Calculated properties

| formula | symmetry | case | method | remark | result |
|---|---|---|---|---|---|
| monoclinic Au₇Pd₅ | C2/m, No. 12 | (100) slab, film thickness 12.8 Å | r2SCAN+SOC | - | theoretical band gap 0.00 eV |
| tetragonal LaNiO₄Sr | I4mm, No. 107 | (100) slab, film thickness 9.5 Å | HSE06 | - | work function 4.28 eV |
| cubic dimagnesium germanide | - | phosphorus substitutional on magnesium (PMg), on 1 of 16 sublattice sites | PBEsol | doubtful | substitution energy 1.77 eV |
| monoclinic Cl₂I₄Rb₂Zr | C2/m, No. 12 | - | PBEsol | doubtful | hole mass (harmonic mean over directions) 1.187 m_e |
| hexagonal Co₃Cu₂Ni | P6̄m2, No. 187 | (112̄0) slab, film thickness 4.9 Å | PBEsol | - | work function 4.56 eV |
| Gd2GeO5 | P21/c | Rh substituting for Ge, 1 in 4 | r2SCAN | - | net spin moment of the cell 57 μB; largest spin moment on one atom 6.928 μB |
| Ta11NbCr4 | Pm-3m | - | PBEsol | - | volume 16.0 Å³/atom |
| Fe2Zr2CSi2 | C2/m | - | PET-OMat-S (machine-learned potential) | - | shear modulus (Hill average) 110.3 GPa; Young's modulus (Hill average) 274.8 GPa; Poisson's ratio (Hill average) 0.246; longitudinal speed of sound in a polycrystal 7.213 km/s; transverse speed of sound in a polycrystal 4.187 km/s; elastic Debye temperature 578.6 K |
| orthorhombic Ir₃MoTa₂ | Pmc2₁, No. 26 | - | r2SCAN | - | density 18.41 g/cm³; mean distance to the nearest neighbour 2.743 Å; lattice constant a 2.841 Å; lattice constant b 4.815 Å; lattice constant c 13.64 Å; mean distance from Mo to its 12 nearest neighbours 2.795 Å |
| tetragonal Ni₄P₂Yb | P4₂/mnm, No. 136 | - | PBEsol | - | density of states within about 0.4 eV of the Fermi level 1.795 states/eV per atom |
| tetragonal P₃Pd₇ScSr₂ | I4̄m2, No. 119 | barium substitutional on strontium (BaSr), on 1 of 4 sublattice sites | r2SCAN | - | density of states within about 0.4 eV of the Fermi level 0.409 states/eV per atom |
| tetragonal Ga₂Rh₂Sr | P4/nmm, No. 129 | (100) slab, film thickness 8.7 Å | r2SCAN | - | theoretical band gap 0.00 eV |
| SrPt2SnAs | P21/m | - | rMS-RPBEl | - | energy of formation -0.80 eV/atom |
| monoclinic Al₃CoTi₄ | Cm, No. 8 | - | LDA | - | density of states within about 0.2 eV of the Fermi level 0.986 states/eV per atom |
| CrRh7 | Fm-3m | neutral O interstitial, 32-atom cell | r2SCAN | - | density of states within about 0.4 eV of the Fermi level 1.129 states/eV per atom; spin polarisation near the Fermi level 15.20 %; net spin moment of the cell 6.875 μB; largest spin moment on one atom 2.922 μB |
| Ti3Nb2C2N3 | I4/mmm | - | PET-OMAD-S (machine-learned potential) | - | shear modulus (Hill average) 150.1 GPa; Young's modulus (Hill average) 379.6 GPa; elastic constant C11 463.8 GPa; elastic constant C12 230.9 GPa; elastic constant C13 115.8 GPa; elastic constant C33 564.5 GPa |
| YHOS | P21/m | - | r2SCAN | - | volume 15.5 Å³/atom |
| tetragonal CdGeN₂ (cadmium germanium nitride) | I4̄2d, No. 122 | (110) slab, film thickness 3.5 Å | HSE06 | - | mean distance to the nearest neighbour 1.839 Å; distance between the film's outermost nuclei 2.298 Å; shortest distance between two atoms 1.733 Å |
| A15 niobium stannide | Pm3̄n, No. 223 | zirconium substitutional on niobium (ZrNb), on 1 of 24 sublattice sites | N12 | doubtful: the cells may differ in a second way, such as a distortion that only some of them made, so their differences needn't come from the stated change | density of states within about 0.4 eV of the Fermi level 1.181 states/eV per atom |
| tetragonal AuCa₂Mg | P4/mmm, No. 123 | neutral calcium on the magnesium site (CaMg), 32-atom cell, chemical potentials of the pure elements | r2SCAN+SOC | doubtful: it includes the strain energy of another functional's geometry | defect formation energy 0.30 eV |
| triclinic Gd₂Nb₂O₇P | P1, No. 1 | two widely spaced dopants | PBEsol+U | doubtful: it includes the strain energy of another functional's geometry | interaction energy of the pair (negative for attraction) -1.862 eV |
| monoclinic MoS₇Se₃W₄ | Cm, No. 8 | sheet, 1L nanosheet | rVV10 | - | theoretical smallest direct gap 1.629 eV |
| PbVO3Cl | Pnma | (001) surface, 7.1 Å film | PBEsol | - | ionization energy 7.39 eV |
| triclinic Al₇As₃P₄ | P1, No. 1 | neutral phosphorus interstitial (Pᵢ), supercell size: 28 atoms | TASK | - | net spin moment of the cell 1 μB; largest spin moment on one atom 0.144 μB |